Calculated properties

Formula; Method; Remark; ΔG_ads (harmonic approximation, 200 °C, 10 Pa) [eV]; ΔG_ads (harmonic approximation, 300 °C, 10 Pa) [eV]; ΔG_ads (harmonic approximation, 400 °C, 10 Pa) [eV]
AlH₂(CH₃CH(CH₃)O)/Al₃Ti(110) (Al-terminated); r2SCAN+rVV10//rev-vdW-DF2; the same calculation in rev-vdW-DF2 missed its lab check on binding energies; -1.23; -0.94; -0.66